Calculated properties

Ni7Y3Ge4 [No. 12], neutral Y vacancy (V(Y)) (site 2 of 2), 28-atom simulation cell, with respect to the elemental phases by DFT (r2SCAN) -> ΔE_f 4.02 eV
Hf3Ge2 [No. 127], Fe on the Ge site (Fe(Ge)), 1 out of 12 by DFT (PBEsol) -> ΔE_sub 1.92 eV
hafnium zirconate [No. 109], neutral Zr-on-Hf antisite (Zr(Hf)), simulation box of 24 atoms by hybrid DFT (HSE06) -> avg. 1NN radial relaxation around the defect (+ outward, − inward) 0.004 Å, maximum atomic displacement in the host lattice 0.006 Å
WVTaSi6 (010) surface [No. 42], film 15.8 angstroms in thickness by SCAN+rVV10 (remark: doubtful: it includes the strain energy of another functional's geometry) -> surface energy 2.46 J m-2
Sr4As2Te [I41/amd], neutral As vacancy, 28-atom cell, from the pure elements by DFT (PBEsol) -> ΔE_f 3.53 eV
SnAuPd2 [No. 123], neutral O in an interstitial position (O(i)), 32-atom simulation cell, with respect to the elemental phases by DFT (r2SCAN) -> ΔE_f -0.29 eV
MnTiO4 [No. 14], neutral O vacancy (V(O)) (next to 2 Mn and 1 Ti), simulation box of 36 atoms by DFT (PBEsol) (remark: doubtful) -> calculated widest band gap in the vicinity of the Fermi level 0.231 eV
AlPd2Zr3 (110) surface [No. 123], film 8.5 angstroms in thickness by hybrid DFT (HSE06) -> calculated bandgap 0.00 eV